First-principles data

According to DFT-HSE06, CaRhF₆ in R-3 has a net spin moment of 0.1 Bohr magnetons per atom.
At the DFT-PBEsol level, CoFeBi₂O₈ in Cmmm shows a net spin moment of 0.4 Bohr magnetons per atom.